Simulation summary

lithium magnesium zirconium oxide (Li2Mg3ZrO6) (Fddd); DFT-HSE06; ΔEf: -2.8 eV atom⁻¹
Ta35AgTe5Se5 (P2); r2SCAN+rVV10; ΔEf: -0.2 eV atom⁻¹
PbBiAlTiO6 (P4/m); DFT-PBEsol; ΔEf: -2.2 eV atom⁻¹
Ba-Ag compound Ba3Ag4 (R-3); r2SCAN+rVV10; ΔEf: -0.2 eV atom⁻¹
monoclinic GaAlO3 (C2/m); DFT-HSE06; ΔEf: -2.6 eV atom⁻¹
mercury gallium oxide (HgGa2O4) (Fd-3m); DFT-HSE06; ΔEf: -1.4 eV atom⁻¹
Na2MgI2Br2 (Cmmm); r2SCAN+rVV10; ΔEf: -1.6 eV atom⁻¹
Hf-Ta compound HfTa2 (C2/m); DFT-r2SCAN; ΔEf: 0.1 eV atom⁻¹
Ba3TeO6 (P21/c); DFT-r2SCAN; ΔEf: -2.5 eV atom⁻¹
strontium tantalum oxide (Sr5Ta6O20) (P21); r2SCAN+rVV10; ΔEf: -3.3 eV atom⁻¹
D03 Fe3Ge; DFT-r2SCAN; ΔEf: 0.0 eV atom⁻¹
Ti2W3SbAs9 (C2/m); DFT-r2SCAN; ΔEf: -0.3 eV atom⁻¹